Computed values

r2SCAN molecular dynamics predicts that the recoil ejection of AlF from the surface of fluorinated α-Al2O3(0001), with 15.3 bridging F per nm², then modified (O replaced by 2 F: 4.4 per nm²) (kick along the outward normal to the group AlF as a whole with ligands that it shared with its neighbours, which has 5 Al-F and 1 F-Al bonds to the surface and whose Al lies 1.17 Å below the highest atom, 1.37 nm² cell at 0 K, one trajectory after a recoil of 10.09 eV, the departing fragment being the kicked atoms with any ligands that hung on them, less any that have broken away) has a sum of the atomic-sphere magnetic moments of the departing fragment at 8.42 fs of 0.00 Bohr magnetons, a sum of the atomic-sphere magnetic moments of the departing fragment at 18.11 fs of 0.00 Bohr magnetons, a sum of the atomic-sphere magnetic moments of the departing fragment at 28.96 fs of 0.00 Bohr magnetons, a sum of the atomic-sphere magnetic moments of the departing fragment at 44.21 fs of 0.00 Bohr magnetons, a sum of the atomic-sphere magnetic moments of the departing fragment at 62.19 fs of 0.00 Bohr magnetons and a sum of the atomic-sphere magnetic moments of the departing fragment at 80.76 fs of 0.00 Bohr magnetons.